First-principles data

Mo2 Nb1 Ti1 (P4/mmm), Pb_Mo, 1 in every 16 substituted
functional: AM05
DOS near E_F (about ±0.4 eV): 1.063 states/eV per atom

Sb1 Sr4 Te3 (Pm-3m), neutral V_Sr (next to 6 Te), 32-atom supercell
functional: DFT (PBEsol)
DOS near E_F (about ±0.4 eV): 0.836 states/eV per atom

beta-BiFeO3 (Pnma), (001) surface, 5.4 Å film
functional: DFT (r2SCAN)
remark: not the ground state
valence band maximum below the vacuum level: 4.46 eV

B2 VRu (110) surface (Pm-3m), film thickness 4.2 Å
functional: DFT (r2SCAN)
DOS near E_F (about ±0.2 eV): 0.983 states/eV per atom

Cd1 S3 Zn2 (R3m), Hg_Zn (site 1 of 2), 1 in every 8 substituted
functional: r2SCAN+D3(BJ)
substitutional energy: 1.55 eV

In1 Pd1 Pt1 Zr1 (F-43m), neutral V_Pd, 32-atom supercell
functional: HISS
DOS near E_F (about ±0.4 eV): 0.444 states/eV per atom

Al4 Cu3 La2 Pd1 (C222), Ag_Cu (4-fold site), 1 in every 9 substituted
functional: DFT (PBEsol)
cell parameter a: 6.064 Å
length of lattice vector b: 6.051 Å
unit cell dimension c: 10.15 Å
avg. dopant–NN distance (4 neighbors): 2.608 Å
relative change in volume per atom: 0.924 %

N2 Na1 Ta1 (I-42d), Si_N, 1 in every 16 substituted
functional: r2SCAN+D3(BJ)
calculated largest eigenvalue gap in the neighborhood of the Fermi level: 0.797 eV
calculated HOMO-LUMO gap: 0.716 eV

Al1 Mg5 Pt6 (Immm), Au_Pt (13-fold site), 1 in every 12 substituted
functional: HISS
DOS near E_F (about ±0.4 eV): 0.162 states/eV per atom

As3 In6 P2 Sb1 (Pmm2), neutral V_In (site 2 of 4), 24-atom cell, μ_i = μ_i(pure element)
functional: DFT (LDA)
remark: doubtful
defect formation enthalpy ΔH_f: 3.65 eV

TaOCl2Br (C2/m), neutral Ta vacancy, 30-atom cell, from the pure elements
functional: DFT (LDA)
remark: doubtful: it includes the strain energy of another functional's geometry
defect formation enthalpy ΔH_f: 10.03 eV

In3 La9 O2 (P-3m1), neutral V_La (13-fold site), 28-atom supercell
functional: r2SCAN+rVV10
DOS near E_F (about ±0.4 eV): 0.860 states/eV per atom

Al1 O3 V1 (100) surface (P2₁/m), film thickness 19.6 Å
functional: hybrid DFT (HSE06)
remark: not the ground state
mean nearest-neighbour (NN) spacing: 1.834 Å
z_max − z_min of the slab's atomic positions: 18.78 Å
minimum interatomic distance: 1.723 Å

In4 S1 Se3 (Pm), nanosheet, 1L
functional: N12
remark: doubtful
valence band maximum below the vacuum level: 5.84 eV

Ag2 Cu7 (C2/m)
functional: hybrid DFT (HSE06)
remark: doubtful: it includes the strain energy of another functional's geometry
formation energy per atom: 0.06 eV/atom

C1 Mg1 Ti2 (11-20) surface (R-3m), film thickness 6.1 Å
functional: hybrid DFT (HSE06)
DOS near E_F (about ±0.2 eV): 0.692 states/eV per atom

Ba1 Ga1 In1 Pd1 (11-20) surface (R3m), film thickness 6.7 Å
functional: rMS-RPBEl
remark: doubtful: it includes the strain energy of another functional's geometry
specific surface energy: 0.59 J/m^2

MgZn5O6 (C2/m), (100) surface, 12.8 Å film
functional: r2SCAN+D4
valence band maximum below the vacuum level: 5.16 eV

lithium hexahydridoplatinate(IV) (Fm-3m), Ga_Pt, 1 in every 8 substituted
functional: M05-2X
calculated largest eigenvalue gap in the neighborhood of the Fermi level: 2.202 eV
calculated HOMO-LUMO gap: 0.000 eV
net spin magnetisation per cell: 1 μB
maximum atom-resolved spin moment: 0.087 μB

Al5 Ga2 In1 N8 (C222)
functional: DFT (r2SCAN)
cell parameter a: 8.958 Å
length of lattice vector b: 8.967 Å
unit cell dimension c: 4.474 Å

L12-ordered Au₃Cu (311) surface, film thickness 3.6 Å
functional: hybrid DFT (HSE06)
remark: doubtful: it includes the strain energy of another functional's geometry
specific surface energy: 0.96 J/m^2

Pb1 S2 Sn1 (R-3m), Ga_Sn, 1 in every 8 substituted
functional: PET-OMat-S (machine-learned potential)
substitutional energy: 0.39 eV

Al2 Ba1 Mg6 (P4/mmm), Cd_Mg (12-fold site), 1 in every 48 substituted
functional: PET-OMat-S (machine-learned potential)
substitutional energy: -0.36 eV

Nb1 Ta4 W5 (Cmmm)
functional: hybrid DFT (HSE06)
volume: 16.7 Å^3/atom

Pt1 Ti1 (001) surface (Pnma), film thickness 10.9 Å
functional: rMS-RPBEl
work function φ: 3.83 eV

Co3 Cu1 Nb2 (010) surface (Ama2), film thickness 12.3 Å
functional: DFT (PBEsol)
net magnetization: 0.14 μB/atom

Al2 O9 Sr3 Ta1 (P-3m1), Ge_Al, 1 in every 6 substituted
functional: DFT (r2SCAN)
substitutional energy: 1.93 eV

In4 Zr3 (P4/mbm)
functional: WC
DOS near E_F (about ±0.4 eV): 0.723 states/eV per atom

O6 Pb3 Ru1 (Cmc2₁)
functional: rVV10
maximum atom-resolved spin moment: 0.843 μB

Al3 Ga2 P3 Sb2 (100) surface (Imm2), film thickness 8.1 Å
functional: hybrid DFT (HSE06)
EA: 3.94 eV

Pb5 S2 Se3 (Immm)
functional: DFT (PBEsol)
volume: 27.3 Å^3/atom

Ge3 Si1 Sr4 (Pmm2), As_Ge (site 3 of 3), 1 in every 12 substituted
functional: SG4
remark: doubtful: it includes the strain energy of another functional's geometry
substitutional energy: -0.36 eV